Ca3S2Se [P-3m1], -3.6% biaxial strain in the (10-10) plane, other dimensions held / r2SCAN meta-GGA / mean distance to the closest neighbouring atom 2.793 angstrom / shortest Se nearest-neighbour distance 2.854 angstrom / longest Se–X distance (X = first-shell neighbor) 2.898 angstrom
monoclinic CsRbHfBr4I2 [Cm] / r2SCAN meta-GGA / Rb–neighbour distance averaged over the 12 closest atoms 3.968 angstrom / Cs–neighbour distance averaged over the 12 closest atoms 3.968 angstrom
orthorhombic Sc3HfZr2Ru6 [Immm] / DFT (PBEsol) / average volume per atom 16.3 Å³/atom
Cu6InSb [P-6m2] / DFT (PBEsol) / bulk elastic modulus 124 GPa
tetragonal Ti5S4 [I4/m] / r2SCAN meta-GGA / lowest zone-centre optic mode frequency (negative when imaginary) 134.7 cm⁻¹
monoclinic CsLiZrBr4Cl2 [C2] / HSE06 hybrid DFT / calculated energy band gap 4.24 eV
trigonal TaWMo2S8 [P3m1] / rVV10 / E_f -0.99 eV/atom
tetragonal NbMoPd [P4/nmm], -2% biaxial strain in the (001) plane / r2SCAN meta-GGA / density of electronic states g(E) within roughly 0.2 eV on either side of the Fermi level 0.610 states/eV per atom / elastic strain energy 13.04 meV/atom / average of the two in-plane principal stresses (tension taken as positive) -6.298 GPa
BaPb2V6O18 [C2], +3% shear strain between [001] and [010] / HSE06 hybrid DFT / lowest zone-centre optic mode frequency (negative when imaginary) 23.11 cm⁻¹
SnSi6C [Pm], -2.25% biaxial strain in the (100) plane / WC / elastic strain energy 13.85 meV/atom / average of the two in-plane principal stresses (tension taken as positive) -5.505 GPa
monoclinic Mg4PAsI2 [P2/m] / DFT-LDA / E_f -0.90 eV/atom
rhombohedral CuAlSn2O6 [R3] / DFT (PBEsol) / lowest zone-centre optic mode frequency (negative when imaginary) 88.90 cm⁻¹